Q: What does GGA-PBEsol give for calcium at the carbon position in 4H-silicon carbide (space group P63mc) (4H polytype, hexagonal (h) C site, charge +2, Ca relaxed off the site) (remark: rough, as its electronic state depends on the k-points)?
A: The Ca self-force constant along the softest principal axis is 5.2 eV/Å², the Ca self-force constant in the principal direction of intermediate stiffness is 13.3 eV/Å² and the Ca self-force constant along the stiffest principal axis is 22.6 eV/Å².